compound  symmetry  system  theory  surface energy per unit area [J/m^2]
Ta3Ru3Pt2  No. 47  (001) facet  r2SCAN  2.83
V9Fe3Ga4  No. 6  (21-2) facet  r2SCAN  2.24